Simulation summary

Task: estimate the a mean-field microkinetic model on r2SCAN+rVV10//rev-vdW-DF2 (worse than guessing on published processes) result for thermal ALD of CoSi on Co/Si-terminated CoSi(100) from Co(acac)2, then SiCl4, then H2 (doses: 10 Pa for 2 s then 100 Pa for 10 s then 100 Pa for 10 s, with 5 s purges, acac: acetylacetonate) (remark: this model missed its lab check; growth from the precursor alone may be false; the model has no sink for the precursor's carbon, so any that stays limits growth; some by-products' volatility is assumed; the precursor may be bound too weakly, as this method favours another spin; the slab's lower magnetic state isn't used; no growth of CoSi; that may be false, as this functional puts deposition too far uphill; not yet steady).
Answer: net growth per cycle (GPC) of Co at 200 °C 0.00 atoms/nm² and net growth per cycle (GPC) of Si at 200 °C 0.00 atoms/nm²

Task: estimate the a mean-field microkinetic model on optB88-vdW//rev-vdW-DF2 (worse than guessing on published processes) result for thermal ALD of CoSi2 on Si-terminated CoSi2(111) from Co(CO)3(NO), then Si3H8 (doses: 10 Pa for 2 s then 100 Pa for 10 s, with 5 s purges) (remark: this model missed its lab check; the model has no sink for the precursor's carbon, so any that stays limits growth; saturation is unsure, as dense layers rebuild the surface; no growth of CoSi2, with solid Si3N4 favoured; that may be false, as this functional puts deposition too far uphill; not yet steady).
Answer: net growth per cycle (GPC) of Co at 300 °C 0.013 atoms/nm² and net growth per cycle (GPC) of Si at 300 °C 0.027 atoms/nm²